oxygen vacancy close to the interface between amorphous SiO2 and (-201) β-Ga2O3, 1.0 Å into the β-Ga2O3 from interface 1, at a site bonded to 3 Ga + 1 Si | hybrid DFT (HSE06) (remark: one site in one model; a metastable level; this method missed its lab check) | transition level above valence band of β-Ga2O3 (+1/0) 3.41 eV | transition level below conduction band of β-Ga2O3 (+1/0) 0.78 eV | transition level above valence band of amorphous SiO2 (+1/0) 4.27 eV | transition level below conduction band of amorphous SiO2 (+1/0) 3.20 eV
interstitial O near the interface of amorphous Al2O3 on β-Ga2O3(-201), 3.1 Å into the amorphous Al2O3 from interface 1, bonded to 2 Al + 1 O at charge +2, bonded to 3 Al at charge -2 | hybrid DFT (HSE06) (remark: one site in one model; its depth differs with its charge; this method missed its lab check) | transition level above valence band of β-Ga2O3 (+2/+1) 1.07 eV | transition level below conduction band of β-Ga2O3 (+2/+1) 3.12 eV | transition level above valence band of amorphous Al2O3 (+2/+1) 0.39 eV | transition level below conduction band of amorphous Al2O3 (+2/+1) 5.04 eV | transition level above valence band of β-Ga2O3 (+1/0) 2.18 eV | transition level below conduction band of β-Ga2O3 (+1/0) 2.02 eV